RhCu3Al6 (P3m1), Sn substituting for Al (site 1 of 6), 1 in 18
functional: OFR2
remark: doubtful: it includes the strain energy of another functional's geometry
energy of substitution: 0.94 eV